First-principles data

Q: What does GGA-PBEsol give for tetragonal AgGa2Se4 (silver gallium selenide) (space group I-4, no. 82)?
A: The DOS within ~0.4 eV of EF is 0.627 states/eV per atom.

Task: estimate the HSE result for a neutral Ti vacancy (site 3 of 3) in NbTi5O12 (space group C2/m) (36-atom cell).
Answer: DOS within ~0.4 eV of EF 0.242 states/eV per atom

Task: estimate the HSE12 result for MoP (space group P3m1).
Answer: DOS within ~0.4 eV of EF 0.308 states/eV per atom

Q: What does HSE give for Sr_i^0 in tetragonal Sr2Al7Si (strontium aluminum silicide) (space group P-4m2, no. 115) (40 atoms per supercell)?
A: The DOS within ~0.4 eV of EF is 0.273 states/eV per atom.

Task: estimate the GGA-PBEsol result for Ti4Pd (space group I4/mmm).
Answer: DOS within ~0.4 eV of EF 1.296 states/eV per atom

Task: estimate the BEEF-vdW result for Ta_Zr in tetragonal ZrIr2In intermetallic (space group P4/mmm, no. 123) (1 in every 8 substituted).
Answer: DOS within ~0.4 eV of EF 0.448 states/eV per atom

Task: estimate the GGA-PBEsol result for Cl substituting for C (next to 3 Mo and 3 Zr) in Zr2Mo2C3 (space group P-1) (1 in 15).
Answer: DOS within ~0.4 eV of EF 0.437 states/eV per atom

Task: estimate the HSE06+D3(BJ) result for trigonal InBi4Te7 (indium bismuth telluride) (space group P-3m1, no. 164).
Answer: DOS within ~0.4 eV of EF 0.187 states/eV per atom, Voigt–Reuss–Hill shear modulus 20.94 GPa, E_VRH 54.41 GPa, c11 74.05 GPa, c12 32.00 GPa and c13 33.51 GPa

Q: What does HSE give for Ni substituting for Co in TaRuCoAl (space group F-43m) (1 in 8)?
A: The DOS within ~0.4 eV of EF is 0.264 states/eV per atom, the spin polarization around the Fermi energy is 99.47 %, the net spin magnetisation per cell is 9 μ_B and the largest atomic spin magnetic moment is 1.576 μ_B.

Q: What does GGA-PBEsol give for a neutral Pd-on-Ag antisite in Pd6NiAg (space group P4/mmm) (32-atom cell)?
A: The DOS within ~0.4 eV of EF is 1.419 states/eV per atom, the spin polarization around the Fermi energy is -29.00 %, the net spin magnetisation per cell is 8.11 μ_B and the largest atomic spin magnetic moment is 0.896 μ_B.

Task: estimate the GGA-PBEsol result for Zr_U in tetragonal UFeC2 (uranium iron carbide) (space group P4/nmm, no. 129) (1 in every 8 substituted).
Answer: DOS within ~0.4 eV of EF 1.125 states/eV per atom

Task: estimate the r²SCAN+SOC result for trigonal HfCu8In3 intermetallic (space group P3m1, no. 156).
Answer: DOS within ~0.4 eV of EF 0.313 states/eV per atom

Task: estimate the HSE result for V_Ag^0 (16-fold site) in cubic CaAg5 intermetallic (space group F-43m, no. 216) (24 atoms per supercell) (remark: doubtful: a label or description may not fit the structure that was computed).
Answer: DOS within ~0.4 eV of EF 0.286 states/eV per atom

Task: estimate the r²SCAN result for Mn_V (site 1 of 5) in monoclinic V11Ru intermetallic (space group C2/m, no. 12) (1 in every 22 substituted).
Answer: DOS within ~0.4 eV of EF 1.192 states/eV per atom

Task: estimate the r²SCAN result for tetragonal Ir4InSe8 (iridium indium selenide) (space group I-4m2, no. 119).
Answer: DOS within ~0.4 eV of EF 0.504 states/eV per atom

Q: What does r²SCAN+D3(BJ) give for Bi_Ge in orthorhombic Cu2ZnGeS2Te2 (space group Fmm2, no. 42) (1 in every 4 substituted)?
A: The DOS within ~0.4 eV of EF is 0.254 states/eV per atom.

Q: What does r²SCAN give for Fe substituting for V in Mg2VRh5B2 (space group P4/mbm) (1 in 4)?
A: The DOS within ~0.4 eV of EF is 0.319 states/eV per atom, the spin polarization around the Fermi energy is 21.02 %, the net spin magnetisation per cell is 5.585 μ_B and the largest atomic spin magnetic moment is 3.432 μ_B.

Task: estimate the OFR2 result for cubic Ni4SnGeS8 (space group F-43m, no. 216).
Answer: DOS within ~0.4 eV of EF 0.731 states/eV per atom

Q: What does AM05 give for rhombohedral Ba8AuAg3 intermetallic (space group R-3m, no. 166)?
A: The DOS within ~0.4 eV of EF is 0.691 states/eV per atom.

Task: estimate the r²SCAN result for hexagonal Nb3Te4 (niobium telluride) (space group P63/m, no. 176).
Answer: DOS within ~0.4 eV of EF 0.406 states/eV per atom

Task: estimate the r²SCAN+rVV10+SOC result for orthorhombic Ba2MgAl3Ge4 (barium magnesium aluminum germanide) (space group C222, no. 21).
Answer: DOS within ~0.4 eV of EF 0.262 states/eV per atom

Q: What does MS1 give for V_Pt^0 (next to 11 Pt and 1 Sb) in tetragonal Pt8Sb (platinum antimonide) (space group I4/mmm, no. 139) (27 atoms per supercell)?
A: The DOS within ~0.4 eV of EF is 0.947 states/eV per atom.

Q: What does HSE give for monoclinic Ni4Au2Cu3 intermetallic (space group C2/m, no. 12)?
A: The DOS within ~0.4 eV of EF is 0.272 states/eV per atom, the spin polarization around the Fermi energy is -20.54 % and the largest atomic spin magnetic moment is 0.979 μ_B.

Q: What does r²SCAN give for tetragonal Hf2Zr2NbN5 (hafnium zirconium niobium nitride) (space group I4mm, no. 107)?
A: The DOS within ~0.4 eV of EF is 0.297 states/eV per atom.